Computed values

Crystal	Symmetry	Case	Functional	Remark	Result
Al2PSb(010) slab	Cm	6.2 Å thick layer	HSE06@PBE	doubtful: the step to a band edge, which was taken from another method's bands, may not hold here	ionization potential 5.62 eV
Pb6S5Se	P-3m1	-	HSE06@PBE	-	computed max. energy gap near EF 0.624 eV; computed occupied-unoccupied gap 0.624 eV
YMn6Si4Ge2	P6/mmm	-	r2SCAN	doubtful: it includes the strain energy of another functional's geometry	formation energy per atom -0.35 eV per atom
Ni3RuAl4	Im-3m	-	r2SCAN	-	computed VBM–CBM gap 0.00 eV
TiTa(100) slab	Cmmm	6.5 Å thick layer	PBEsol	-	specific surface energy 2.28 J m⁻²
MnSb(11-20) slab	P63/mmc	4.0 Å thick layer	PBE	doubtful: it includes the strain energy of another functional's geometry	specific surface energy 0.78 J m⁻²
Ti2NbN3	Immm	-	PET-OMat-S (machine-learned potential)	-	wavenumber of the lowest-lying optical phonon at the Brillouin zone centre (negative if imaginary) 91.76 cm^-1
W2Cr5(110) slab	C2/m	12.0 Å thick layer	PBEsol	doubtful	average nearest-neighbor distance 2.415 Å; slab thickness d between the centres of the outermost atoms 10.94 Å; shortest interatomic distance 2.354 Å
Li2AgCd	F-43m	(100) surface, 9.2 Å film	PBEsol	-	average nearest-neighbor distance 2.743 Å; slab thickness d between the centres of the outermost atoms 7.115 Å; shortest interatomic distance 2.703 Å
Sc4FeCo3Rh4	P2/m	-	PBE	-	formation energy per atom -0.54 eV per atom
chalcopyrite CdGeAs2	I-42d	Ga substituting for Ge, 1 in 8	PBE	doubtful: it includes the strain energy of another functional's geometry	substitution energy -0.05 eV
1T-HfSe2	-	sheet, 3 layers thick	MACE-MPA-0+D3(BJ) (machine-learned potential)	-	cleavage energy 0.49 J m⁻²